First-principles data

formula	space group	case	functional	remark	result
Li2O	Pnma	+1.6% uniaxial strain along [100]	LDA	-	energy relative to the unstrained cell 1.039 meV/atom; uniaxial stress, positive in tension 2.937 GPa
Se5Te3W4	P3m1	+2% uniaxial strain along [1-100]	rVV10	-	energy relative to the unstrained cell 4.045 meV/atom; uniaxial stress, positive in tension 2.748 GPa
AgAuPt2	P2/m	+2% biaxial strain in the (001) plane	SOGGA	doubtful	energy relative to the unstrained cell 13.49 meV/atom
Al3BN4	P-43m	+1% biaxial strain in the (110) plane, other dimensions held	PET-OMat-S (machine-learned potential)	-	energy relative to the unstrained cell 3.332 meV/atom; mean in-plane stress, positive in tension 5.476 GPa
Ca6S5Se	C2/m	-3% uniaxial strain along [100]	PBEsol	-	energy relative to the unstrained cell 5.906 meV/atom; uniaxial stress, positive in tension -2.736 GPa
CdHg4SeTe4	R3m	+3.6% shear strain between [11-20] and [0001]	PBEsol	-	energy relative to the unstrained cell 1.571 meV/atom; shear stress 0.423 GPa
InNTi3	Pm-3m	+2% biaxial strain in the (001) plane, other dimensions held	vdW-DF3-opt1	-	energy relative to the unstrained cell 10.80 meV/atom; mean in-plane stress, positive in tension 6.045 GPa
As3BGa2	I-4m2	+3% biaxial strain in the (001) plane	PET-MAD-S 1.6+D3(BJ) (machine-learned potential)	-	energy relative to the unstrained cell 15.70 meV/atom; mean in-plane stress, positive in tension 4.176 GPa
Ga2InN3	I-4m2	-1.5% uniaxial strain along [001]	r2SCAN	-	energy relative to the unstrained cell 1.250 meV/atom; uniaxial stress, positive in tension -1.947 GPa
Ag3I4Li	I-42m	+2% biaxial strain in the (001) plane	r2SCAN	-	energy relative to the unstrained cell 1.174 meV/atom; mean in-plane stress, positive in tension 0.265 GPa
HgTe	P4_2/mnm	+1% biaxial strain in the (001) plane	PBEsol	-	energy relative to the unstrained cell 1.156 meV/atom; mean in-plane stress, positive in tension 0.506 GPa
Ag2CdGeTe2Se2	C2	+0.75% biaxial strain in the (100) plane	LDA	-	energy relative to the unstrained cell 0.375 meV/atom; mean in-plane stress, positive in tension 0.277 GPa
Sr2AlAsO6	Fm-3m	-1% uniaxial strain along [111]	r2SCAN+D3(BJ)-ATM	-	energy relative to the unstrained cell 1.363 meV/atom; uniaxial stress, positive in tension -4.122 GPa
pseudocubic P4Si3	P-43m	+0.75% biaxial strain in the (110) plane	r2SCAN	-	energy relative to the unstrained cell 1.219 meV/atom; mean in-plane stress, positive in tension 1.423 GPa
GaInS2Se	Cm	+2.25% biaxial strain in the (001) plane, other dimensions held	PBEsol	-	energy relative to the unstrained cell 5.523 meV/atom; mean in-plane stress, positive in tension 1.536 GPa
Bi2Na2O2SSe	P4mm	-1.5% uniaxial strain along [001]	r2SCAN	-	energy relative to the unstrained cell 1.027 meV/atom; uniaxial stress, positive in tension -1.140 GPa